DFT results

Crystal; Symmetry; System; Functional; Result
Al4Nb3Ti; Pm; -; PET-OMAD-S (machine-learned potential); "transverse acoustic velocity v_T in polycrystalline form 3.350 km s⁻¹; Debye temperature from elastic constants 439.1 K"
IrHfLiGe; F-43m; at the lattice parameters of LiHfIrSn; HSE12; computed VBM–CBM gap 1.5 eV
2H-tin(IV) sulfide; -; (10-10) in-plane biaxial strain of +1.6%, no out-of-plane cell relaxation; CHGNet 0.3.0+D3(BJ) (machine-learned potential); lowest zone-centre optic mode frequency (negative when imaginary) 131.2 1/cm
SrCaO4; C2; -1.5% biaxial strain in the (001) plane; LDA; "ΔE vs. the undeformed cell 3.003 meV atom⁻¹; ⟨σ_∥⟩ (tension positive) -2.485 GPa"